Calculated properties

a-InGaZnO$_4$ at a low density of 5.24 g/cm³, Ga atom (bonded to 4 O; 3.73 Å from the defect) at an O vacancy holding one H (charge -1; as H on metal; the missing O was bonded to 2 In and 2 Zn; nearest metals In at 1.5 Å, In at 2.1 Å, Zn at 2.5 Å, Zn at 2.6 Å and Ga at 3.9 Å) / DFT (r2SCAN) (remark: not checked against measurements; a learned potential made the glass; metals trap two of the electrons, and in HSE06 such forms are almost never as stable as charge +1; without the cell's charged background, about 0.2 eV higher per unit of positive charge; with the core hole its sign may differ) / Ga 1s XPS binding energy shift (initial-state approximation) referenced to the mean of all Ga sites in the defect-free film: 0.02 eV / change in the atom's initial-state Ga 1s binding energy on introducing the defect: -0.11 eV